PET-OMat-S (machine-learned potential) gives trigonal InScN₂ [P3m1] (remark: without LO-TO splitting) a highest zone-center phonon frequency of 557 cm⁻¹. DFT (PBE) predicts that AlB2-type NbB2 [P6/mmm] has a density of states within about 0.2 eV of the Fermi level of 0.341 states/eV per atom, a mean Fermi velocity of 8.150 10⁵ m/s, a Drude plasma energy (mean over directions) of 8.381 eV, a Drude plasma energy (in the basal plane) of 8.296 eV, a Drude plasma energy (along c) of 8.546 eV and a resistivity times mean free path, ρλ (mean over directions) of 6.079 10⁻¹⁶ Ω m².